DFT results

| Formula | Case | Method | Remark | E_act vs. separately adsorbed reactants [eV] |
|---|---|---|---|---|
| the reaction CCHCHCCHCHCH2CO* + O* → CCHCHCCHCHCHCO* + OH* on Rh(211) | - | RPBE//rev-vdW-DF2 | - | 1.49 |
| the reaction CH2C(O)CHC(C)O* + O* → CHC(O)CHC(C)O* + OH* on Mo(111) | - | rev-vdW-DF2 | this method missed its lab check | 1.44 |
| reaction Ru(tmm)* + O* → Ru* + CH2C(CH2)CH2O* on Ru(10-15) | tmm: trimethylenemethane | r2SCAN+rVV10//rev-vdW-DF2 | the same calculation in rev-vdW-DF2 missed its lab check; only an estimate, as no saddle converged | 2.45 |
| the reaction CH2CHC* + O* → CH2CC* + OH* on Ir(211) | - | optB88-vdW//rev-vdW-DF2 | the same calculation in rev-vdW-DF2 missed its lab check | 1.78 |
| reaction SiN(CH3)2* + H* → HN(CH3)2* + Si* on Ru/Si-terminated CsCl-type RuSi(110) | - | optB88-vdW//rev-vdW-DF2 | the same calculation in rev-vdW-DF2 missed its lab check; the saddle is only one stage's, and another may be higher; DFT didn't follow the whole path | 1.75 |
| NH3(a) + Br(a) → NH2(a) + HBr(a) on Al3Ti(110) (Al-terminated) | - | optB88-vdW//rev-vdW-DF2 | the same calculation in rev-vdW-DF2 missed its lab check; a lower path, on which other bonds change too, may exist; a lower minimum lies just before the saddle | 1.43 |
| elementary step *Al(CH3CH(CH2)CH3) + *H → *Al + *CH3CH(CH3)CH3 on the Al/Ni termination of NiAl(110) | - | optB88-vdW//rev-vdW-DF2 | the same calculation in rev-vdW-DF2 missed its lab check | 1.76 |
| H abstraction from N2H4* by Me-amd* yielding NH2NH* and HMe-amd* on the (111) surface of copper | HMe-amd: N,N'-dimethylacetamidine, Me-amd: N,N'-dimethylacetamidinate | RPBE//rev-vdW-DF2 | - | 0.83 |
| step in which adsorbed Al(CH3)2Cl2 and adsorbed RhCl2 react to give adsorbed Al(CH3)Cl2 and adsorbed Rh(CH3)Cl2 on Al/Rh-terminated RhAl(110) | - | optB88-vdW//rev-vdW-DF2 | the same calculation in rev-vdW-DF2 missed its lab check; a lower path, on which other bonds change too, may exist | 1.09 |
| the reaction AlH(CH3)2F* + TiF3* → Ti(CH3)F3* + AlH(CH3)F* on Al-terminated γ-TiAl(110) | - | RPBE//rev-vdW-DF2 | may include the slab's own magnetism; the barrier may be too low, as DFT didn't follow the whole path | 0.88 |
| reaction of surface-bound MoO(OH)N with one hydrogen adatom that leaves MoON and H2O adsorbed on the Mo/N-terminated (001) face of beta-phase Mo2N | - | r2SCAN+rVV10//rev-vdW-DF2 | the same calculation in rev-vdW-DF2 missed its lab check; the saddle is only one stage's, and another may be higher; DFT didn't follow the whole path | 1.93 |
| reaction of adsorbed SiH4 with adsorbed I to form adsorbed SiH3 and adsorbed HI on the Si-terminated (112) surface of MoSi2 in the tetragonal structure | - | RPBE//rev-vdW-DF2 | - | 1.29 |
| adsorbed AlH(CH3)2I + adsorbed Cu → adsorbed Al(CH3)2I + adsorbed CuH on Al-terminated θ-CuAl2(001) | - | rev-vdW-DF2 | this method missed its lab check; the surface itself rearranges; only an estimate, as no saddle converged | 0.78 |
| step in which adsorbed AlH(CH3)2 and adsorbed CoCl2 react to give adsorbed AlH(CH3)2Cl and adsorbed CoCl on Al/Co-terminated CoAl(110) | - | optB88-vdW//rev-vdW-DF2 | the same calculation in rev-vdW-DF2 missed its lab check; the program warned about an electronic state; close to its periodic image, so may depend on the cell's size; only an estimate, as no saddle converged; further bonds break past the saddle | 0.19 |
| the reaction H2* + F* → HF* + H* on Al-terminated Al3Ta(110) | - | r2SCAN+rVV10//rev-vdW-DF2 | the same calculation in rev-vdW-DF2 missed its lab check | 1.56 |
| the reaction SiI* + H* → HI* + Si* on Ni/Si-terminated NiSi(111) | - | r2SCAN+rVV10//rev-vdW-DF2 | the same calculation in rev-vdW-DF2 missed its lab check | 1.87 |